Simulation summary

Q: What does r²SCAN+rVV10 give for the reaction SiF4(g) → SiF3* + F* (dissociative adsorption) at the two atoms of one dimer (bare Si and bare Si) on silicon (001)-2x1 passivated with hydrogen except at the sites involved (2.36 nm² cell)?
A: The Si-Si distance at the transition state (a bond that the reaction forms) is 2.92 Å, the saddle-point distance R(F···Si) of the bond formed in the reaction is 2.18 angstrom and the saddle-point distance R(Si···F) of the bond broken in the reaction is 1.65 angstrom.